Simulation summary

BeCu2I4 [I-42m], (101) surface, 5.3 Å film by HSE06 → calculated energy band gap 4.12 eV
AgIrLa2(10-10) [R-3m], d_slab = 12.1 Å by PBEsol → DOS near EF (about ±0.2 eV) 0.764 states/eV per atom
ScSiZr [P4/nmm] by HSE06 (remark: doubtful: it includes the strain energy of another functional's geometry) → formation energy -0.70 eV per atom
LaRu2Sb2 [Cmme], Pt replacing Ru (5-fold site), 1 out of 12 by PBEsol → DOS near EF (about ±0.4 eV) 0.598 states/eV per atom
Ni3Si4 [C2/m] by PBEsol → average volume per atom 12.4 Å^3/atom
Au2CaMg(110) [P4/mmm], d_slab = 12.1 Å by r2SCAN+SOC (remark: doubtful) → DOS near EF (about ±0.2 eV) 0.520 states/eV per atom
S3SeSn2Sr2 [Cm] by PBEsol → mixing enthalpy with respect to Cm SrSnS2 and Cm SrSnSe2 -6.460 meV/atom
BaAuGe2 [Cmcm], (100) surface, 11.8 Å film by LDA → calculated energy band gap 0.00 eV
Ta2O5 [Pmmn], Cr substituting for Ta, 12.5% Cr by r²SCAN → total spin magnetic moment of the cell 1 μ_B
AlZnZr2, film with its surfaces parallel to the (100) planes, ~11 Å slab cut parallel to {110} of the tetragonal parent structure, with Ga occupying the outermost Al sites by AM05 → calculated energy band gap 0.00 eV
Ag2In, film with its surfaces parallel to the (101) planes, roughly 8 Å in thickness, a {610} face of the cubic parent, outermost indium substituted with bismuth by HISS → DOS near EF (about ±0.2 eV) 0.300 states/eV per atom
Cu2F2SSeSr2 [P4mm], neutral Cu-on-Se antisite defect, 32-atom host supercell by r²SCAN → calculated E_LUMO − E_HOMO 0.000 eV